Computed values

Task: estimate the SCAN result for Cd_Li (site 1 of 2) in orthorhombic TaLi2O3 (Fddd) (Cd doping level: 6.25%).
Answer: computed largest spacing between adjacent energy levels near the Fermi level 0.677 eV

Task: estimate the HSE06 result for the (11-20) surface of FeIr2Pd (R3m) (5.4 Å film).
Answer: computed band gap Eg 0.0 eV

Task: estimate the HSE06 result for trigonal Pb2Ni9Ge (P-3m1) (remark: doubtful: it includes the strain energy of another functional's geometry).
Answer: formation enthalpy 0.0 eV/atom

Q: What does HSE06 give for monoclinic AgCu7Sr2As4 (Cc) (two solute atoms far from each other) (remark: doubtful: it includes the strain energy of another functional's geometry)?
A: The pair interaction energy (negative = attractive) is 0.037 eV.

Task: estimate the MACE-MPA-0 (machine-learned potential) result for Hf4Ta3MoGe4 (Pm).
Answer: polycrystalline shear wave velocity 2.677 km/s and Debye characteristic temperature from elastic data 340.3 K

Task: estimate the optB88-vdW result for a (110) slab of cubic CoSnGe (F-43m) (t_film = 10.4 Å) (remark: doubtful: it includes the strain energy of another functional's geometry).
Answer: surface energy γ 1.0 J/m²

Q: What does HSE06 give for monoclinic Zn7MgSe2Te6 (Cm)?
A: The computed largest spacing between adjacent energy levels near the Fermi level is 2.055 eV and the computed gap between the highest occupied and lowest unoccupied levels is 2.055 eV.

Task: estimate the r2SCAN result for tetragonal NpAsS (P4/nmm).
Answer: density of states within about 0.4 eV of the Fermi energy 0.706 states/eV per atom, spin polarization near the Fermi level 66.30 % and highest spin magnetic moment among all atomic sites 3.653 μB

Q: What does Stillinger-Weber (force field) give for orthorhombic ordered Hg0.5Zn0.5Te (Pmn2_1)?
A: The cell volume per atom is 31 Å³ per atom.

Q: What does MACE-MPA-0 (machine-learned potential) give for tetragonal hafnium dioxide (P4/nbm)?
A: The formation enthalpy is -3.7 eV/atom.
In the lab, HfO2 (phase not stated) shows a formation enthalpy of -271.5 kcal/mol (298 K).

Q: What does HSE12s give for the (100) surface of BaCa (P4/nmm) (7.0 Å film) (remark: doubtful: it includes the strain energy of another functional's geometry)?
A: The surface energy γ is 0.4 J/m².

Q: What does r2SCAN give for a (100) slab of tetragonal Al2Rh2Ca (P4/nmm) (t_film = 4.3 Å)?
A: The workfunction is 3.1 eV.

Task: estimate the LDA result for neutral Sb_i in orthorhombic Sc5Sb4Se (Immm) (simulation box of 30 atoms).
Answer: density of states within about 0.4 eV of the Fermi energy 0.327 states/eV per atom

Q: What does r2SCAN give for a neutral P-on-Ga antisite in GaAlB2P4 (Cm) (32-atom cell)?
A: The average nearest-neighbor outward relaxation at the defect site is 0.000 Å and the max. displacement of host atoms is 0.290 Å.

Q: What does r2SCAN give for vanadium incorporated on the W sublattice in tetragonal calcium tungsten oxide (I4_1/amd) (site fraction 1/6)?
A: The cell spin magnetic moment is 1 μB and the highest spin magnetic moment among all atomic sites is 0.240 μB.

Task: estimate the r²SCAN+D3(BJ)-ATM result for tetragonal Ga3RhLa (I4mm).
Answer: density of states within about 0.4 eV of the Fermi energy 0.532 states/eV per atom

Task: estimate the PBEsol result for Ba2Pd6AlSb (R-3m) (remark: without LO-TO splitting).
Answer: highest optical phonon frequency at Γ 407 cm^-1

Q: What does PET-OMAD-S (machine-learned potential) give for a neutral V vacancy in Hf3VC4 (Pm-3m) (32-atom cell, from the pure elements)?
A: The formation energy E_f is 5.6 eV.

Q: What does PBEsol give for Zn substituting for B (4-fold site) in KB3H8 (P21/m) (8.33% Zn)?
A: The a is 4.987 Å, the b is 7.944 Å, the c-axis length is 5.955 Å, the mean distance between the dopant and its 2 nearest neighbours is 1.595 Å and the volume change per atom is 3.608 %.

Q: What does PBEsol give for orthorhombic Ni4Hf3Ge2Si2 (Immm)?
A: The polycrystalline shear wave velocity is 3.258 km/s and the Debye characteristic temperature from elastic data is 446.1 K.

Q: What does r²SCAN+rVV10 give for neutral Ga_Te in triclinic Ga2MnS3Te (P1) (simulation box of 35 atoms)?
A: The cell spin magnetic moment is 24 μB and the highest spin magnetic moment among all atomic sites is 4.369 μB.

Q: What does HSE06 give for Li_Zn in tetragonal BiZn2Y5 (I4/mcm) (site fraction 1/8) (remark: doubtful: it includes the strain energy of another functional's geometry)?
A: The energy of substitution is 1.3 eV.

Q: What does EV93 give for the (001) surface of LaIrAl2 (Cmcm) (14.6 Å film)?
A: The workfunction is 3.5 eV.

Task: estimate the LDA result for the (110) surface of Ti2FePtSb2 (I-42d) (6.4 Å film) (remark: doubtful: it includes the strain energy of another functional's geometry).
Answer: surface energy γ 2.0 J/m²